{"formula": "stannite-type copper cadmium tin sulfide", "experiment": "band gap = 1.39 eV (tetragonal)", "xc": "HSE06 hybrid DFT", "theoretical direct band gap [eV]": 1.074}
{"formula": "Na₂PdF₆", "sg": "P-3m1, no. 164", "case": "under 5 GPa", "xc": "HSE06 hybrid DFT", "theoretical direct band gap [eV]": 4.030}